HfMoSb4 (Cm) / r2SCAN+rVV10 / E$_{form}$: -0.26 eV per atom
TiV$_{2}$O$_{4}$ (Fd$\bar{3}$m, No. 227), gap: own, wavelength: 589, thickness: 500 / r2SCAN+U with independent particles and r2SCAN+U's gap, where absorption reaches 1 per μm (remark: by direct transitions alone, 0.12 eV above the indirect gap) / photon energy at which the absorption coefficient reaches 1 μm⁻¹: 1.44 eV
Al2SnO5 (Cmcm), interstitial Ni / r2SCAN, against HSE06's band edges / donor energy level below the bottom of the conduction band: 1.05 eV / acceptor charge transition level referenced to the VBM: 4.83 eV / depth of the deepest CTL from the closest band edge: 2.10 eV
Cu16Si8OSe16S7 (Pm) / r2SCANh / atomic volume: 19.5 Å³/atom
Cu$_{3}$GeSe$_{4}$ (I$\bar{4}$2m, No. 121) / r2SCAN+rVV10 / modulus of rigidity (G): 26 GPa / Young's modulus (Y): 70 GPa
Fe$_{3}$GaSi$_{2}$(10$\bar{1}$0) surface (P6/mmm, No. 191) / r2SCAN meta-GGA (remark: on the FeGa side of (10−10), with the saddle 0.40 eV below the gas) / r2SCAN H$_{2}$(g) dissociative chemisorption barrier: 0 eV
RbNa$_{2}$Ag$_{3}$P$_{2}$ (R$\bar{3}$m, No. 166) / DD-RSH-CAM with spin-orbit coupling / theoretical bandgap difference (lowest direct − fundamental, DD-RSH-CAM): 0.07 eV
cobalt orthogermanate (Fd$\bar{3}$m, No. 227) / HSE06 hybrid DFT / E$_{form}$: -1.63 eV per atom
Y2HfO5 (Cmcm), interstitial Cu / r2SCAN, against HSE06's band edges / donor energy level below the bottom of the conduction band: 1.21 eV / depth of the deepest CTL from the closest band edge: 1.41 eV / acceptor charge transition level referenced to the VBM: 4.58 eV
Mo$_{3}$Pt$_{2}$N(321) surface (P4$_{1}$32, No. 213) / r2SCAN meta-GGA / surface energy per unit area: 2.72 J/m2
nickel(II) oxide(100) surface (Fm$\bar{3}$m, No. 225) / the study of adsorption in HSE06+D4 (starting from r2SCAN's structures) / HSE06-D4 adsorption energy of OH: 1.826 eV
Li$_{3}$CuAg$_{4}$ (I4/mmm, No. 139) / r2SCAN meta-GGA / modulus of rigidity (G): 15 GPa / Young's modulus (Y): 40 GPa
ordered Mg$_{0.5}$Cd$_{0.5}$Te(102) surface (I$\bar{4}$2d, No. 122) / r2SCAN+rVV10 / surface energy per unit area: 0.42 J/m2
NaCl-type dysprosium antimonide(100) surface / r2SCAN meta-GGA / E$_{vac}$ − E$_{F}$: 4.11 eV
BiInS$_{2}$(100) surface (P2$_{1}$/m, No. 11) / r2SCAN meta-GGA / surface energy per unit area: 0.27 J/m2
Pd$_{7}$SnSb$_{2}$(118) surface (I4/mmm, No. 139) / r2SCAN meta-GGA / surface energy per unit area: 0.96 J/m2